Calculated properties

MACE-MPA-0 (machine-learned potential) run on ThCu2 (P6/mmm, no. 191) finished: incompressibility = 101 GPa